With PBEsol on rescaled r2SCAN geometries, we obtain for one additional N atom incorporated in an amorphous Ta50C25N25 matrix (single cell, most stable site, neighbours Ta 2.10, 2.14, 2.15, 2.19, 2.25 Å, no ZPE) (remark: not checked against measurements; a learned potential made the glass) an E_sol (most stable site, per atom, vs. N2 gas) of -2.00 eV.

Calculations on one additional F atom incorporated in an amorphous Ru72B28 matrix (one simulated sample, most stable site, local environment of Ru at 2.11, 2.13, 2.25 and 2.57 Å, neglecting zero-point motion) with PBEsol on rescaled r2SCAN geometries (remark: not checked against measurements; a most stable site has a host atom moved to another place, and a lower one may have been missed; a learned potential made the glass) yield an E_sol (most stable site, per atom, vs. F2 gas) of -0.66 eV.

With PBEsol on rescaled r2SCAN geometries, we obtain for one additional F atom incorporated in an amorphous Ti47N33O20 matrix (1 cell, minimum-energy site, neighbor distances d(Ti) = 2.07, 2.15, 2.17 Å, excl. ZPE) (remark: not checked against measurements; the glass itself settled at a site, which makes this unsure; a most stable site has a host atom moved to another place, and a lower one may have been missed; a learned potential made the glass) an E_sol (most stable site, per atom, vs. F2 gas) of -4.79 eV.

With r²SCAN, we obtain for one additional N atom incorporated in an amorphous Ti35Si22N43 matrix (in one cell, at the most stable site, with nearby atoms Si 1.73, Ti 2.03, Ti 2.06, Ti 2.28, Ti 2.31 Å away, without zero-point energy) (remark: not checked against measurements; a learned potential made the glass) an E_sol (most stable site, per atom, vs. N2 gas) of -2.53 eV.

With PBEsol on rescaled r2SCAN geometries, we obtain for one additional O atom incorporated in an amorphous Ru50Zr50 matrix (in one cell, at the most stable site, with nearby atoms Zr 2.18, Zr 2.18, Zr 2.22, Ru 2.23, Zr 2.33, Zr 2.60 Å away, without zero-point energy) (remark: not checked against measurements; a learned potential made the glass) a dissolution energy per atom from gaseous triplet O2 at the most stable site of -4.64 eV.

With r²SCAN, we obtain for one additional He atom incorporated in an amorphous Ti37Al27C36 matrix (in one cell, at the most stable site, with nearby atoms Al 1.98, C 2.38, Ti 3.09 Å away, without zero-point energy) (remark: not checked against measurements; a learned potential made the glass) a solution energy of helium at the most stable site per atom, w.r.t. He gas of 1.27 eV.

With RPBE on rescaled r2SCAN geometries, we obtain for an extra Cl atom in amorphous Ru70Ta30 (in one cell, at the most stable site, with nearby atoms Ru 2.30, Ru 2.35, Ru 2.41, Ta 2.51, Ta 2.59, Ru 2.74, Ta 3.00, Ta 3.06 Å away, without zero-point energy) (remark: not checked against measurements; a most stable site has a host atom moved to another place, and a lower one may have been missed; a learned potential made the glass) an E_sol (most stable site, per atom, vs. Cl2 gas) of 1.81 eV.

With r²SCAN, we obtain for one additional H atom incorporated in an amorphous Ta50Si20N30 matrix (one simulated sample, most stable site, local environment of Ta at 1.91, 1.97, 2.00 and 2.05 Å, neglecting zero-point motion) (remark: not checked against measurements; a learned potential made the glass) an E_sol (most stable site, per atom, vs. H2 gas) of -0.10 eV.